| formula | symmetry | case | method | result |
|---|---|---|---|---|
| Mn2FeSn | F-43m | (110) surface, 8.4 Å film | PBEsol | magnetic moment per atom 1.95 μB per atom |
| PdTeSe | P2<sub>1</sub>/m, #11 | neutral selenium vacancy defect, supercell size: 48 atoms | HSE06 | DOS near E<sub>F</sub> (about ±0.4 eV) 0.342 states/eV per atom |
| Mg<sub>2</sub>YPd<sub>4</sub>Al(10-10) slab | R-3m, #166 | slab thickness = 6.5 Å | r²SCAN | surface energy 1.33 J/m^2 |
| C<sub>2</sub>BiO<sub>3</sub> | C2/m, #12 | neutral oxygen vacancy defect (1-fold site), supercell size: 36 atoms | r2SCAN+D3(BJ) | calculated largest energy gap near the Fermi level 1.856 eV; calculated HOMO-LUMO energy gap ΔE<sub>HL</sub> 1.856 eV |